Calculated properties

Calculations on Li incorporated on the Zn sublattice (next to 1 S and 3 Se) in Zn3Cd2SSe4 [C2] (1 of 9 replaced) with r²SCAN yield a substitution energy of 0.37 eV.

With r²SCAN, we obtain for Ta2La5O12 [C2/m] a volume of 15.6 Å³ per atom.

With r²SCAN, we obtain for Al2Cu4Ni [R3m] a lattice constant a of 2.645 Å and a lattice constant c of 42.45 Å.

Calculations on Ir substituting for Pt in Hf6PtSn [Pm-3] (1 in 4) with HSE yield a density of states within about 0.4 eV of the Fermi level of 0.663 states/eV per atom.

With LAK, we obtain for the (100) surface plane of potassium tetrahydroborate (KBH4) [P42/nmc] (thickness t = 9.3 Å) an electron affinity of 0.80 eV.

Calculations on V5Si(100) surface [Cmmm] (thickness t = 4.1 Å) with r2SCAN+D3(BJ) yield a work function of 4.60 eV.

With DFT-LDA, we obtain for Ge substituting for Al in Co2FeAl [Fm-3m] (1 in 8) (remark: doubtful) a density of states within about 0.4 eV of the Fermi level of 0.766 states/eV per atom and a spin polarisation near the Fermi level of -42.33 %.

With GGA-PBEsol, we obtain for TaNiGa [P31m] a density of states within about 0.4 eV of the Fermi level of 0.572 states/eV per atom.

Calculations on a neutral Se-on-Te antisite defect (next to 3 Pt) in Pt2ZrSe4Te2 [P3m1] (36-atom supercell, elemental reference states) with r2SCAN+D3(BJ) yield a defect formation energy of -0.09 eV.

Calculations on GaNb2Ti2C3 [P63/mmc] with GGA-PBEsol yield a density of states within about 0.4 eV of the Fermi level of 0.449 states/eV per atom, a shear modulus (Hill average) of 144.2 GPa, a Young's modulus (Hill average) of 350.5 GPa, an elastic constant C11 of 418.9 GPa, an elastic constant C12 of 103.4 GPa and an elastic constant C13 of 121.5 GPa.

With r²SCAN, we obtain for a neutral vacant In site (site 3 of 5) in In5Ag3 [Pmm2] (32-atom simulation cell) a density of states within about 0.4 eV of the Fermi level of 0.365 states/eV per atom.

With r2SCAN+SOC, we obtain for Zr8Au [I4/mmm] (remark: doubtful: it includes the strain energy of another functional's geometry) an energy of formation of -0.09 eV per atom.

With PET-MAD-S 1.6 (machine-learned potential), we obtain for a neutral vacant Zn site in ZnY4N3 [P63/mmc] (48-atom supercell, elemental reference states) a defect formation energy of 0.75 eV.

Calculations on AlCr5 [Cmmm] with SevenNet-l3i5 (machine-learned potential) yield a shear modulus (Hill average) of 52.70 GPa, a Young's modulus (Hill average) of 144.8 GPa, a Poisson's ratio (Hill average) of 0.374, a longitudinal speed of sound in a polycrystal of 6.333 km/s, a transverse speed of sound in a polycrystal of 2.844 km/s and an elastic Debye temperature of 415.0 K.

With HSE, we obtain for Hf2As [P-62m] a density of states within about 0.2 eV of the Fermi level of 0.556 states/eV per atom.

With rev-vdW-DF2+SOC, we obtain for an atomically thin sheet of neptunyl(VI) fluoride (NpO2F2) [R-3m] (1 monolayer) a net moment of 0.16 μB per atom.

Calculations on a neutral vacant Cu site in Cu3Ta4 [P6/mmm] (28-atom simulation cell) with GGA-PBEsol yield a density of states within about 0.4 eV of the Fermi level of 0.841 states/eV per atom.

Calculations on a sheet of NbTeSeI2 [C2/m] (2 layers) with r²SCAN yield a calculated band gap of 1.08 eV.

With r²SCAN, we obtain for Ga4Au2Sc3 [C2/m] a lattice constant a of 10.12 Å, a lattice constant b of 4.374 Å, a lattice constant c of 8.155 Å, a density of 8.201 g/cm³, a mean distance to the nearest neighbour of 2.652 Å and a β of the conventional cell of 115.1 °.

With HSE, we obtain for a neutral Si-on-Nb antisite defect in NiNbSi2 [P4/nmm] (32-atom simulation cell) a density of states within about 0.4 eV of the Fermi level of 0.274 states/eV per atom, a spin polarisation near the Fermi level of -15.47 % and a largest spin moment on one atom of 0.555 μB.

Calculations on C substituting for N (5-fold site) in Ca2NbN3 [Cmc21] (8.33% C) with r²SCAN yield a net spin moment of the cell of 1 μB and a largest spin moment on one atom of 0.473 μB.

With GGA-PBEsol, we obtain for CuCr2Ti2Te8 [Imm2] a volume of 24.9 Å³ per atom.

With GGA-PBEsol, we obtain for Be incorporated on the Ge sublattice in thortveitite-type scandium pyrogermanate (1 of 6 replaced) a lattice constant a of 6.449 Å, a lattice constant b of 8.673 Å, a lattice constant c of 4.932 Å, a mean distance from the doped site to its 4 nearest neighbours of 1.620 Å and a change in volume per atom of -1.513 %.

Calculations on a neutral vacant Rb site in KRb2OCl [Cmcm] (30-atom supercell, elemental reference states) with HSE (remark: doubtful: it includes the strain energy of another functional's geometry) yield a defect formation energy of 2.19 eV.